With r²SCAN, we obtain for tetragonal Li2FeTe2 (P-4m2, no. 115) (antiferromagnetic order between adjacent (100) planes) a maximum local spin moment of 3.389 μ_B. With GGA-PBE, we obtain for trigonal Sn2Ge5Si5 (P3m1, no. 156) (uniaxial [11-20] strain of +2%) a mean transverse normal strain of -0.386 %. With GGA-PBEsol, we obtain for tetragonal Ti2RhCu (P4/mmm, no. 123) a theoretical electronic band gap of 0.0 eV. Calculations on Co2PtSi6 (P-3m1) with r²SCAN (remark: doubtful: it includes the strain energy of another functional's geometry) yield an enthalpy of formation of -0.4 eV atom⁻¹. Calculations on WMoN2 (Pmm2) with GGA-PBEsol yield a N(E) within ~0.2 eV of E_F of 0.513 states/eV per atom. With HSE06@PBE, we obtain for an isolated sheet of Hf2ZrS3Se3 (uniaxial ε = +2% along the shortest lattice translation) a theoretical electronic band gap of 1.7 eV. Calculations on trigonal Al5InN6 (P31m, no. 157) ((0001) in-plane biaxial strain of -3%) with PET-OMAD-S (machine-learned potential) (remark: without LO-TO splitting) yield a maximum zone-center phonon frequency (no LO-TO splitting) of 794 cm^-1. With PBE0, we obtain for Mg4ZnCdO6 (Pm) (+1% biaxial strain in the (001) plane, other dimensions held) a theoretical direct band gap of 4.775 eV. Calculations on rhombohedral Fe3NiSb12 (R-3, no. 148) with GGA-PBE yield a unit-cell parameter a of 12.94 Å and a lattice constant c of 7.954 Å. Calculations on BaSi (Cmcm) with GGA-PBEsol yield a N(E) within ~0.2 eV of E_F of 0.345 states/eV per atom and a Fermi-surface average of v_F of 2.969 10⁵ m/s. Calculations on tetragonal Pb3SnSeTe3 (P4/mmm, no. 123) (uniaxial [110] strain of -0.5%) with LDA yield a theoretical electronic band gap of 0.0 eV. With PET-OMat-S (machine-learned potential), we obtain for Cs2HfPCl (P-6m2) a Voigt–Reuss–Hill shear modulus of 6.52 GPa, an aggregate Young's modulus Y (VRH) of 18.10 GPa, an elastic modulus C11 of 46.26 GPa, an elastic modulus C12 of 38.18 GPa, an elastic modulus C13 of 8.52 GPa and an elastic modulus C33 of 46.25 GPa.